Simulation summary

Formula	Space group	System	Method	Remark	Result
the reaction Ni(acac)2* → Ni(acac)* + acac* on Al/Ni-terminated NiAl(110) precovered with 7.3 CH3 per nm²	-	1.64 nm² cell, acac: acetylacetonate	harmonic transition-state theory on RPBE//rev-vdW-DF2	the layer rearranges into a higher form than its reference, and a lower one may exist; getting through the layer probably has a higher barrier; DFT didn't follow the whole path; may be too fast, as any rise to the separated fragments isn't counted; the reactant is unbound in this method, so this means little	log10 of the forward rate coefficient in s⁻¹ at 200 °C -5.5; log10 of the forward rate coefficient in s⁻¹ at 300 °C -2.3; log10 of the forward rate coefficient in s⁻¹ at 400 °C -0.1
thermal ALD of CuAl2 on Al/Cu-terminated θ-CuAl2(101) from Cu(hfac)2, then Al(CH3)3	-	doses: 10 Pa for 2 s then 100 Pa for 10 s, with 5 s purges, hfac: hexafluoroacetylacetonate	a mean-field microkinetic model on r²SCAN+rVV10//rev-vdW-DF2 (worse than guessing on published processes)	this model missed its lab check; the precursor already loosens a ligand as it lands; the model has no sink for the precursor's carbon, so any that stays limits growth; saturation is unsure, as dense layers rebuild the surface; no growth of CuAl2, with solid AlF3 favoured; that may be false, as this functional puts deposition too far uphill	net Al deposition per ALD cycle at 100 °C 0.00 atoms/nm²; net Cu deposition per ALD cycle at 100 °C 0.00 atoms/nm²
a-InGaO (In:Ga = 1:2)	-	Ga atom (bonded to 4 O; 3.87 Å from the defect) at interstitial H (charge -1; as a hydroxyl; nearest metals Ga at 2.3 Å, Ga at 2.4 Å, Ga at 2.6 Å, Ga at 3.0 Å and In at 3.3 Å)	r²SCAN	not checked against measurements; a learned potential made the glass; metals trap two of the electrons, and in HSE06 such forms are almost never as stable as charge +1; without the cell's charged background, about 0.2 eV higher per unit of positive charge; with the core hole its sign may differ	Ga 1s BE shift (initial state only) vs. mean Ga BE of the defect-free film -0.17 eV; change in the atom's initial-state Ga 1s binding energy on introducing the defect -0.09 eV
amorphous In-Ga oxide (In:Ga = 1:5)	-	Ga atom (bonded to 4 O; 3.37 Å from the defect) at an O vacancy holding two H (charge 0; as two H on metals; the missing O was bonded to 1 In and 2 Ga; nearest metals Ga at 1.6 Å, Ga at 2.1 Å, In at 2.4 Å, Ga at 3.2 Å and Ga at 3.6 Å)	HSE06 on r²SCAN geometries	such values missed their lab check; a learned potential made the glass	C_Q (e²qQ/h) of ⁷¹Ga -15.6 MHz
tetragonal Hf₀.₅Zr₀.₅O₂:Sc,P (P42/nmc, 9.38% Sc and 9.38% P relative to all cations)	-	stress-free, one quasi-random Hf13Zr13Sc3P3O64 cell	LDA	the same calculation in r2SCAN+rVV10 missed its lab check; the tetragonal cell is distorted, and is tetragonal only on average; the cell is held, and may deform if free	direction-averaged clamped-strain static permittivity 32.7; smallest principal component of the clamped static dielectric tensor 22.0; median principal value of the static relative permittivity tensor, constant strain 29.3; ε_max^S (static, largest principal value) 46.7
MoN	Pnma	interstitial Cl, Cl takes a site of N and pushes that atom out, under 1 bar each of HCl and H2, if no compound forms	r²SCAN	not checked against measurements; the defect's cell may have distorted, which slightly raises its energy; the small cell strains the interstitial, raising its energy	log₁₀ c_eq (dissolved Cl atoms per host atom, T = 100 °C) -96.5; log₁₀ c_eq (dissolved Cl atoms per host atom, T = 400 °C) -55.9; log₁₀ c_eq (dissolved Cl atoms per host atom, T = 800 °C) -37.0
Ge–Ge bond oxidation in GeH(OH)₂-GeH₃ (a germanium cluster model) by H₂SO₅ in aqueous solution	-	3 further explicit waters, etchant at 1 mol/L, its parts already together, multistep oxidation	r²SCAN-D4/SMD//B3LYP-D4	this method missed its lab check; B3LYP-D4 and ωB97M-V disagree, so the saddle may be misplaced; ωB97M-V's barriers for Ge and SiGe are far above those from measured etch rates	ΔG‡ at 25 °C (maximum rise in G from the reactants or any prior minimum) 47.3 kJ mol⁻¹; decadic logarithm of the Eyring–Polanyi rate per bond in s⁻¹ at 25 °C with the pre-formed etchant complex at 1 mol dm⁻³ 4.5
4H-SiC(0001) (top Si atoms each bonded to one H) after replacing 12.2 H/nm² with I	-	removal of one surface atom as CI4(g), 0.98 nm² cell	RPBE//r²SCAN+rVV10	not checked against measurements; a rebuilt layer, which a real surface needn't reach; an upper bound; on the hexagonally stacked one of this polytype's two terraces	energy of removal at the most favourable site found, using surface ligands where any are needed 1.05 eV
H₃PO₄ attack on Si(OH)₃-OH in water with cleavage of the Si-O bond	-	1 further explicit water, etchant at 1 mol/L, associative path	ωB97M-V/SMD//B3LYP-D4	this method missed its lab check	gas-phase electronic contribution to the activation free energy at 25 °C -55.8 kJ mol⁻¹; solvation part of ΔG_act (continuum model, T = 25 °C) 48.1 kJ mol⁻¹; zero-point correction to the Gibbs free energy barrier at 25 °C 7.7 kJ mol⁻¹; thermal correction to ΔH‡ at 25 °C (ZPE not included) -5.2 kJ mol⁻¹; entropic contribution (−TΔS‡) to the Gibbs free energy of activation at 25 °C 61.6 kJ mol⁻¹
wet-chemical oxidation of the Ge-Ge bond in a GeH₂(GeH₃)-GeH₃ cluster representing germanium by aqueous HO₂⁻	-	4 further explicit waters, etchant at 1 mol/L, one-step oxidation	LC-ωPBE-D3(BJ)/SMD//B3LYP-D4	this method missed its lab check; the change with temperature is unreliable; ωB97M-V's barriers for Ge and SiGe are far above those from measured etch rates	log10 of the per-bond transition state theory rate in s⁻¹ at 80 °C in 1 M etchant -10.9
amorphous In-Ga-Zn oxide (In:Ga:Zn = 10:1:1)	-	O atom (bonded to 4 In at 2.10 to 2.21 Å), defect-free, quenched sample 5	LAK on r²SCAN geometries	such values missed their lab check; a learned potential made the glass; the sign means little, as η is near 1	C_Q (e²qQ/h) of ¹⁷O 2.09 MHz
NiSi2	Fm-3m	Cd migration by the vacancy mechanism, on Si's site, paired with a vacancy of Si	PBEsol on r²SCAN geometries	not checked against measurements	solute–vacancy binding energy (positive = attractive) -0.17 eV